Simulation summary

With rev-vdW-DF2, we obtain for solid Zr(C6H10NO2)2(OtBu)2 (C6H10NO2 has SMILES CC([O-])=CC(=O)N(C)C) (molecular solid in C2/c, primitive cell of 2 formula units, assumed to pack like the corresponding titanium compound) an average length of the Zr–O bonds of 2.099 Å, a min. intermol. H-H dist. of 2.27 Å, a minimum intermolecular O–C distance of 3.20 Å, a minimum intermolecular C–H distance of 2.95 Å and a minimum intermolecular Zr–C distance of 4.04 Å.
Calculations on solid Zr(C6H6NO)2(NMe2)2 (C6H6NO has SMILES Cc1cccc([O-])n1) (molecular crystal, space group P-1, 2 formula units per primitive cell, hypothetical packing copied from the Ti analogue) with rev-vdW-DF2 yield an average length of the Zr–O bonds of 2.170 Å, an average length of the Zr–N bonds of 2.224 Å, a minimum intermolecular C–H distance of 2.52 Å, a minimum intermolecular O–H distance of 2.35 Å and a min. intermol. H-H dist. of 2.28 Å.